Computed values

compound  space group  case  functional  remark  result
zinc-blende Ge₀.₅Si₀.₅  F-43m  manganese in an interstitial position (Mnᵢ), in the growth that favours it most, with chemical potentials relative to the elements of -0.83 eV for Mn  r2SCAN with HSE06 band edges  a lower state may be missing; not checked against measurements  charge-state +2 formation energy (EF at the VB maximum) 1.83 eV; charge-state +1 formation energy (EF at the VB maximum) 2.07 eV; charge-state 0 formation energy (EF at the VB maximum) 2.78 eV; charge-state -1 formation energy (EF at the VB maximum) 3.94 eV; formation energy for EF in the middle of the band gap 2.61 eV
Mo  Im-3m  cleavage through a sheet of S on Mo sites in the (110) plane, 3.56 S per nm² or 1 per 4 primitive cells of the plane, neutral cell, cut between atomic planes 2.23 Å apart  r2SCAN+rVV10 on r2SCAN geometries  not checked against measurements  energy per unit cross-sectional area to cleave into two relaxed surfaces 5.05 J m-2
the gas-phase dissociative ionization e⁻ + ScCl3 → ScCl2⁺ + Cl + 2 e⁻  -  -  PBE0-D3(BJ)//ωB97X-D3(BJ)  not checked against measurements  0 K thermochemical limit for the reaction 12.21 eV
unsupported (111) nanosheet comprising 5 cationic layers of orthorhombic Pca21-Hf₀.₅Zr₀.₅O₂  -  polar axis c, Hf and Zr in alternate planes, with 4 HF taken up on each face per 45 Å² cell  r2SCAN+rVV10  not checked against measurements; includes the effect of the field from its faces' net charge  excess stress per surface in the direction of the 7.14 Å cell edge (positive values tensile) -0.75 N/m; excess in-plane normal force per unit width per face perpendicular to the 7.14 Å cell edge (positive in tension) 0.23 N/m; abs. excess shear stress (per face, along the 7.14 Å cell axis) 0.15 N/m
Ta(NMe2)5 adsorbed on bare Ru(0001)  -  coverage 0.99 per nm², intact  r2SCAN+rVV10  at best metastable, as a reacted form is lower in r2SCAN+rVV10  deformation energy of the substrate 0.46 eV; E_def(adsorbate) 4.40 eV; ΔE_int of the deformed adsorbate and slab -7.15 eV; ΔEc,nl on adsorption (nonlocal dispersion term) -1.81 eV
the gas-phase dissociative electron attachment e⁻ + C2F5CH=CH2 → CF3CF2CHCH⁻ + H  -  parent molecule: 3,3,4,4,4-pentafluoro-1-butene  ωB97M-V//ωB97X-D3(BJ)  not checked against measurements  0 K thermochemical limit for the reaction 2.97 eV
aqueous reaction between the OH⁻ anion and Si(OH)₃-CH₂Si(OH)₃ (a cluster analogue of SiC or SiCO) that breaks the Si–C linkage  -  3 further explicit waters, etchant at 1 mol/L, associative path  r2SCAN-D4/SMD//B3LYP-D4  this method missed its lab check; the change with temperature is unreliable  log10 of the reaction rate per bond in 1/s from the Eyring equation at 80 °C with 1 M etchant -2.6
single W adatom on α-cristobalite SiO2(101) with 4.9 Si-CH3 per nm²  -  unreacted with the surface  r2SCAN+rVV10  this method missed its lab check; rests on an intact structure that is metastable against reacting with the surface  energy released on adsorbing a free atom from vacuum (positive if exothermic) 0.33 eV
amorphous indium gallium zinc oxide with an atomic ratio of In:Ga:Zn = 5:1:3  -  O atom (bonded to 3 In and 1 Zn; 2.91 Å from the defect) at interstitial H (charge +1; as a hydroxyl; nearest metals In at 2.5 Å, In at 2.5 Å, In at 3.0 Å, In at 3.0 Å and In at 3.0 Å)  r2SCAN  such values missed their lab check; a learned potential made the glass  ¹⁷O quadrupole coupling C_Q (eQV_zz/h) 2.72 MHz; quadrupolar asymmetry parameter ηQ 0.70
2H-MoSe₂  -  nickel in an interstitial position (Niᵢ), in the growth that favours it most, with chemical potentials relative to the elements of 0 eV for Ni  r2SCAN+rVV10 with HSE06 band edges  a lower state may be missing; not checked against measurements  charge-state +1 formation energy (EF at the VB maximum) 0.66 eV; charge-state 0 formation energy (EF at the VB maximum) 0.87 eV; formation energy for EF in the middle of the band gap 0.87 eV
InGaZnO₄ (amorphous, low density, 5.24 g/cm³)  -  Ga atom (bonded to 3 O and 1 H; to 4 O without the defect; 1.85 Å from the defect) at an O vacancy holding two H (charge 0; as two H on metals; the missing O was bonded to 2 Ga and 1 Zn; nearest metals Ga at 1.7 Å, Ga at 1.9 Å, Zn at 3.4 Å, In at 3.9 Å and Ga at 4.1 Å)  HSE06 on r2SCAN geometries  such values missed their lab check; a learned potential made the glass  quadrupole interaction constant C_Q of the ⁷¹Ga nucleus 35.2 MHz
unsupported (011) nanosheet comprising 8 cationic layers of orthorhombic Pca21-HfO₂  -  polar axis c, at +1.5% biaxial strain, with 1 × (OH⁻ added on the positive face and H⁺ added on the negative face) per 38 Å² cell  r2SCAN+rVV10  not checked against measurements  mid-film polar off-centering as a proportion of bulk, measured along the bulk off-centering direction 108 %; magnitude of the in-plane relative cation–anion displacement in the middle of the slab 0.212 angstrom; mid-film polar displacement δz (cations relative to anions, z toward the positive face) 0.211 angstrom